Within LAK on r²SCAN geometries, a Ga atom (bonded to 4 O at 1.82 to 1.89 Å) (the lower in coupling of 2 such) in non-crystalline In–Ga–Zn oxide with [In]:[Ga]:[Zn] = 2:2:1 (undefected host, quenched structure no. 7) (remark: such values missed their lab check; a learned potential made the glass) is found to have a ⁷¹Ga quadrupolar coupling constant C_Q of -9.9 MHz. A Ga atom (bonded to 4 O; 3.09 Å from the defect) at interstitial H (charge +1; as a hydroxyl; nearest metals Zn at 2.3 Å, Ga at 2.4 Å, Zn at 2.8 Å, In at 3.0 Å and Ga at 3.1 Å) in am-InGaZnO4 was studied in DFT (r2SCAN) (remark: such values missed their lab check; a learned potential made the glass; the structure isn't a minimum in HSE06; includes a lasting rearrangement of the glass), where its ⁷¹Ga quadrupolar coupling constant C_Q equals -5.7 MHz and its electric field gradient asymmetry parameter equals 0.29. A Ga atom (bonded to 4 O; 3.49 Å from the defect) at an O vacancy holding two H (charge +2; as one H on metal and a hydroxyl; the missing O was bonded to 2 Ga and 1 Zn; nearest metals Ga at 1.8 Å, Ga at 1.9 Å, Zn at 2.1 Å, Ga at 2.5 Å and Ga at 3.7 Å) in non-crystalline In–Ga–Zn oxide with [In]:[Ga]:[Zn] = 2:1:1 was studied in LAK on r²SCAN geometries (remark: such values missed their lab check; a learned potential made the glass), where its ⁷¹Ga quadrupolar coupling constant C_Q equals -15.3 MHz. Within DFT (r2SCAN), a Ga atom (bonded to 4 O; 2.79 Å from the defect) at interstitial H (charge -1; as a hydroxyl; nearest metals Zn at 2.4 Å, In at 2.7 Å, In at 2.8 Å, Ga at 2.8 Å and Ga at 3.0 Å) in non-crystalline In–Ga–Zn oxide with [In]:[Ga]:[Zn] = 1:3:2 (remark: such values missed their lab check; a learned potential made the glass; it may ionize in a larger cell; metals trap two of the electrons, and in HSE06 such forms are almost never as stable as charge +1) is found to have a ⁷¹Ga quadrupolar coupling constant C_Q of 31.3 MHz and an electric field gradient asymmetry parameter of 0.46. Within LAK on r²SCAN geometries, a Ga atom (bonded to 4 O; to 5 O without the defect; 2.44 Å from the defect) at interstitial H (charge -1; as a hydroxyl; nearest metals Ga at 2.4 Å, Ga at 2.4 Å, Ga at 2.6 Å, In at 2.9 Å and In at 3.1 Å) in amorphous ternary oxide containing indium and gallium in a mole ratio of 1 to 1 (remark: such values missed their lab check; a learned potential made the glass; it may ionize in a larger cell; metals trap two of the electrons, and in HSE06 such forms are almost never as stable as charge +1; includes a lasting rearrangement of the glass) is found to have a ⁷¹Ga quadrupolar coupling constant C_Q of 8.8 MHz. Within LAK on r²SCAN geometries, a Ga atom (bonded to 4 O; 3.90 Å from the defect) at interstitial H (charge -1; as a hydroxyl; nearest metals Ga at 2.4 Å, Ga at 2.5 Å, Ga at 2.5 Å, Ga at 2.6 Å and Ga at 2.9 Å) in am-Ga2O3 (remark: such values missed their lab check; a learned potential made the glass; metals trap two of the electrons, and in HSE06 such forms are almost never as stable as charge +1) is found to have a ⁷¹Ga quadrupolar coupling constant C_Q of 32.5 MHz. A Ga atom (bonded to 4 O at 1.83 to 1.89 Å) (the lower in coupling of 2 such) in amorphous ternary oxide containing gallium and zinc in a mole ratio of 1 to 5 (undefected host, quenched structure no. 2) was studied in DFT (r2SCAN) (remark: such values missed their lab check; a learned potential made the glass; the sign means little, as η is near 1), where its ⁷¹Ga quadrupolar coupling constant C_Q equals -13.5 MHz and its electric field gradient asymmetry parameter equals 0.99. A Ga atom (bonded to 5 O; 3.19 Å from the defect) at an O vacancy holding two H (charge +2; as one H on metal and a hydroxyl; the missing O was bonded to 2 Ga and 2 Zn; nearest metals Ga at 1.8 Å, Zn at 2.2 Å, Ga at 2.3 Å, Zn at 2.5 Å and Ga at 3.2 Å) in amorphous ternary oxide containing gallium and zinc in a mole ratio of 5 to 1 was studied in DFT (r2SCAN) (remark: such values missed their lab check; a learned potential made the glass), where its ⁷¹Ga quadrupolar coupling constant C_Q equals -19.2 MHz and its electric field gradient asymmetry parameter equals 0.65.